DFT results

We ran PET-OMat-S (machine-learned potential) on the neutral niobium vacancy in HfNb₂O₆ in P4₂/mnm, #136 (36 atoms per supercell, pure elements as reference) and found that its defect formation energy is 1.53 eV. We ran LDA on Ge₂PBr in Pmn2₁, #31 and found that its volume is 21.7 Å³ per atom. We ran PBEsol on FeMnBi₂O₆ in R3, #146 and found that its net moment is 0.70 μB per atom. We ran r²SCAN on a neutral Nb-on-Ta antisite (site 1 of 2) in VTa2NbO8 in Cmm2 (24-atom cell) and found that its density of states within about 0.4 eV of the Fermi level is 0.324 states/eV per atom, its spin polarisation near the Fermi level is 41.12 %, its net spin moment of the cell is 6.645 μB and its largest spin moment on one atom is 2.233 μB.